formula & case & functional & remark & result \\
\hline
Ir_5 cluster on monolayer MoSe2 & lowest-energy structure lying parallel to the surface & r²SCAN+rVV10 & - & minimum Ir-Ir interatomic distance in the cluster 2.41 Å; shortest distance to a surface Se atom 2.29 Å; cluster net charge from Bader analysis -0.09 e; net spin magnetization of the cluster by Hirshfeld partitioning 3.3 μB; cluster–support adhesion energy, E_adh (gas-phase cluster fixed in the adsorbed geometry as reference, positive for binding) 4.29 eV \\
a-InGaZnO4 (6.9 OH/nm²) & C atom (in CH3; bonded to 3 H, and to Ga of the surface) of reacted GaMe3 (split into C2H6Ga (on O) and CH3 (on Ga)), surface concentration Γ = 0.86 nm⁻² & PBEsol ΔSCF on r²SCAN+rVV10 geometries & not checked against measurements; one small patch, and a learned potential made the glass; the surface is metastable, as it has a lower form; other products may be lower & C 1s binding energy shift with respect to C bound to 3 H and one Ga in gaseous trimethylgallium -1.26 eV \\
uncovered W(110) vs. NH2/NH-terminated amorphous Si3N4 (4.3 and 4.3 per nm² respectively) & initial uptake of HfCl4 after the inhibitor (dimethylamino)trimethylsilane (100 Pa; a full layer wherever it stays), precursor gas at 10 Pa & transition-state theory on r²SCAN+rVV10 (no better than guessing on published processes) & this method missed its lab check on sticking probabilities; first steps on ideal surfaces, not a film's selectivity; one patch of a glass that a learned potential made; the slab has a lower form; this approach missed its lab check on selectivity; uptake on Si3N4 may be too high; uptake on W(110) is rough & log10 of the ratio of the uptake rate on W(110) to that on Si3N4 at 150 °C -4.2; log10 of the ratio of the uptake rate on W(110) to that on Si3N4 at 250 °C -4.3; log10 of the ratio of the uptake rate on W(110) to that on Si3N4 at 350 °C -4.4 \\
Ru–acac bond cleavage in Ru(acac)2 adsorbed on Ru(0001) yielding surface-bound Ru(acac) and acac fragments & acac: acetylacetonate & harmonic transition-state theory on optB88-vdW//rev-vdW-DF2 & the same calculation in rev-vdW-DF2 missed its lab check on barriers & log10 of the rate constant of the forward reaction in s⁻¹ at 200 °C 5.3; log10 of the rate constant of the forward reaction in s⁻¹ at 300 °C 6.8; log10 of the rate constant of the forward reaction in s⁻¹ at 400 °C 7.8; log10 of the reverse reaction rate per site in s⁻¹ at unit coverages and 300 °C 5.4 \\
SiBr2I(ads) on TaSi2(10-12) with Si termination & - & r²SCAN+rVV10//rev-vdW-DF2 & the same calculation in rev-vdW-DF2 missed its lab check; some starts fell apart, so it may be short-lived & reaction energy of formation from gaseous HBr, SiH4, HI and H2 -3.55 eV \\
B at the coincidence interface of Ru(0001) with bcc Ta(110) & one solute atom per 0.76 nm², matched at 6:5 surface cells, rotated by 19.5°, Ta strained by 0.2% and -1.8% & DFT (PBEsol) & not checked against measurements; an idealized interface, with no sites tried inside the Ta & minimum segregation energy over all sites, relative to an interstitial site in bulk Ru (negative if bound) -1.20 eV \\
amorphous SiO2 with 4.1 OH per nm² & tris(acetylacetonato)iridium adsorbed on a full inhibitor layer of (dimethylamino)trimethylsilane (bound by SiMe3(NMe2) + H* → SiC3H9* + C2H7N; 2.8 per nm²), 1.45 nm² cell & HSE06-D3(BJ)//r²SCAN+rVV10 & not checked against measurements; crowded by its periodic images; one patch of a glass that a learned potential made; the slab has a lower form & E_ads of the molecule (negative = bound) -0.97 eV \\
ferroelectric orthorhombic hafnium oxide & Fe interstitial (Fe_i), at the energy minimum of the migration path & DFT (PBEsol) & the supercell may bias an open shell's anisotropy; not checked against measurements & minimum principal component of the elastic dipole tensor for q = 0 (positive = expansive) 11.5 eV; intermediate principal elastic dipole component, charge 0 (sign convention: positive = expansive) 12.1 eV; highest principal component of the elastic dipole tensor, P_max (charge state 0, positive for expansion of the host) 15.5 eV \\